Simulation summary

C15 YFe2 (#227) / GGA-PBE / lattice parameter a 7.262 Å [measured: a = 7.363 Å (MgCu2 type (C15))]
MgTaN2 (#123), (1 1 0) surface, 6.5 Å film / GGA-PBEsol (remark: doubtful) / work function 2.66 eV